Q: What does RPA@r2SCAN give for IrTeCl [P3m1, no. 156]?
A: The ΔE_f is -0.38 eV/atom.

Q: What does MACE-MPA-0 (machine-learned potential) give for La4Pd3O8 [I4/mmm, no. 139] (remark: without LO-TO splitting)?
A: The highest-frequency Γ mode without LO–TO splitting is 546 cm^-1.

Q: What does optB88-vdW give for Mo3In [P4/mmm, no. 123]?
A: The lowest q = 0 optical phonon frequency ν_opt (minus sign if imaginary) is 110.4 cm^-1.

Q: What does HSE06+D3(BJ) give for PtPdTe3S [P3m1]?
A: The ΔE_f is -0.43 eV/atom.

Q: What does SevenNet-0 (machine-learned potential) give for MgSc2CAs [P4/mmm, no. 123]?
A: The isotropic shear modulus μ (Hill approximation) is 27.02 GPa, the polycrystalline Young's modulus (Hill) is 74.06 GPa, the C11 is 169.2 GPa, the C12 is 52.07 GPa, the C13 is 67.87 GPa and the C33 is 144.8 GPa.

Q: What does DFT (PBEsol) give for In2BN2P [Imm2, no. 44]?
A: The lowest q = 0 optical phonon frequency ν_opt (minus sign if imaginary) is 106.6 cm^-1.

Q: What does PET-OMAD-S+D3(BJ) (machine-learned potential) give for HfZrTiS6 [Cm] (+2.4% uniaxial strain along [010], other dimensions held) (remark: without LO-TO splitting)?
A: The highest-frequency Γ mode without LO–TO splitting is 349 cm^-1.

Q: What does r2SCAN meta-GGA give for Co2Sn3Pb [Fmm2, no. 42] (at 2 GPa)?
A: The electronic density of states near the Fermi level (within about 0.2 eV) is 0.479 states/eV per atom.

Task: estimate the DFT (PBEsol) result for Cs3Ag2Cl [P4/mmm, no. 123].
Answer: bulk modulus 12 GPa

Task: estimate the r2SCAN+D3(BJ) result for Mg2Zn3Se5 [R3m, no. 160].
Answer: mean high-frequency relative permittivity 5.435, polarization-averaged long-wavelength refractive index 2.331 and birefringence (n_e − n_o) -0.041

Task: estimate the r2SCAN meta-GGA result for zinc-blende SiGe (+3.6% biaxial strain in the (111) plane, other dimensions held).
Answer: ΔE vs. the undeformed cell 34.00 meV per atom and direction-averaged in-plane stress σ_ip (positive for tension) 6.651 GPa

Task: estimate the DFT (PBEsol) result for Zn4SSeTe2 [R3m].
Answer: C13 34.66 GPa, C33 109.5 GPa, C44 23.03 GPa, ν_VRH 0.301, polycrystalline longitudinal elastic wave velocity v_l 4.171 km s⁻¹ and speed of sound (shear waves, polycrystal) 2.224 km s⁻¹

Q: What does PET-OMat-S (machine-learned potential) give for Y2Ni2Ga [Immm] (-1.5% biaxial strain in the (001) plane)?
A: The ΔE vs. the undeformed cell is 3.432 meV per atom and the direction-averaged in-plane stress σ_ip (positive for tension) is -1.995 GPa.

Task: estimate the r2SCAN meta-GGA result for Ga3Al2N3As2 [R3m, no. 160].
Answer: ΔE_f -0.43 eV/atom

Task: estimate the DFT (PBEsol) result for PtZn2In [I-4m2, no. 119].
Answer: room-temperature resistivity 9.2 uOhm cm

Q: What does r2SCAN meta-GGA give for Mg2Pd3Sb [P-3m1, no. 164] (+2.4% biaxial strain in the (0001) plane)?
A: The theoretical band-gap energy is 0.00 eV.

Task: estimate the r2SCAN meta-GGA result for Ta2AgGa5 [P4/mmm].
Answer: atomic volume 16.2 Å3/atom

Q: What does SevenNet-0 (machine-learned potential) give for Pb3CdS2Se2 [R3m, no. 160] (remark: without LO-TO splitting)?
A: The highest-frequency Γ mode without LO–TO splitting is 229 cm^-1.

Q: What does optB86b-vdW give for MnRh2Ga [Fm-3m, no. 225] (remark: doubtful: it includes the strain energy of another functional's geometry)?
A: The ΔE_f is -0.49 eV/atom.

Q: What does HSE06 hybrid DFT give for Mg2Zn2SnPbO8 [C2/m]?
A: The atomic volume is 11.8 Å3/atom.

Task: estimate the DFT (PBEsol) result for MnFe2Ni [I4/mmm] (remark: doubtful).
Answer: electronic density of states near the Fermi level (within about 0.2 eV) 0.948 states/eV per atom, average Fermi velocity 2.644 10⁵ m/s, DOS spin polarization near E_F -27.14 % and maximum atom-resolved spin moment 2.247 Bohr magnetons

Task: estimate the DFT (PBEsol) result for SrCaPI [R3m, no. 160].
Answer: hole effective mass (harmonic mean over directions) 0.661 m_0, isotropic shear modulus μ (Hill approximation) 20.91 GPa, polycrystalline Young's modulus (Hill) 52.07 GPa, C11 68.82 GPa and C12 19.86 GPa

Q: What does r2SCAN meta-GGA give for Pd4CuAl3 [P4/mmm, no. 123]?
A: The unit cell dimension a is 3.031 Å, the unit-cell parameter c is 12.11 Å, the ρ is 8.511 g/cc and the mean NN distance is 2.605 Å.

Task: estimate the DFT (PBEsol) result for IrAl [P3m1, no. 156].
Answer: atomic volume 14.2 Å3/atom